TaNiPt2 in I4/mmm by isotropic Eliashberg theory in r²SCAN -> isotropic Eliashberg Tc (r2SCAN) 0.0 K
Pt₄PdS₅ in #84, (121) surface by r2SCAN -> E_vac − E_VBM 5.64 eV
Sr5La19Bi3S29 in P1 by r2SCAN -> calculated density 5.40 g/cm3, energy above the convex hull of competing phases 43 meV per atom, cohesive energy Ec 5.49 eV/atom
Nb₆C₅H in #12 by anisotropic Eliashberg theory in r²SCAN -> r2SCAN superconducting critical temperature from the anisotropic Eliashberg equations 10.4 K
YSc2Zr2N5 in R-3m, (10-17) surface by r2SCAN -> workfunction 2.34 eV
Ga₂ZnIr₂RuGe₂ in #52 by HSE06 -> calculated bandgap 0.10 eV
HfYb₂O₄ in #55, (130) surface by r2SCAN -> surface formation energy 1.23 J/m^2
ZnLa₂GeC₆ in #187 by PBEsol -> calculated density 5.60 g/cm3, energy above the convex hull of competing phases -29 meV per atom, DOS(EF) 0.20 per eV per atom